| Compound | Space group | Case | Theory | Total energy per atom referenced to zero strain [meV/atom] | Longitudinal stress in uniaxial tension (+) or compression (−) [GPa] |
|---|---|---|---|---|---|
| Y2CdZrO6 | P21/c | +1.5% uniaxial strain along [100] | GGA-PBE | 0.224 | 0.536 |